Crystal & Case & Method & Remark & Defect binding energy at the domain wall, where positive values favor binding [eV] & Magnitude of the defect energy difference between the two domains [eV] \\
\hline
Cr in place of Hf at the 180° domain wall on (010) in polar orthorhombic (Pca21) Hf0.5Zr0.5O2 & with the tetragonal pattern reversed and the polar layers in register, which is locally Pbca, cations ordered in planes that alternate along c, charge -1, defect at (0, 0, 0) of the non-polar parent's cell, one defect per 53 Å² of wall & LDA on r²SCAN+rVV10 geometries & not checked against measurements; uncorrected for its images' field, which can attract the wall & 0.010 & 0.001 \\